Computed values

We ran r2SCAN on Ni8SbP2 (C2/m, #12) and found that its mean distance from the Ni site to its 2 nearest neighbours is 2.206 Å.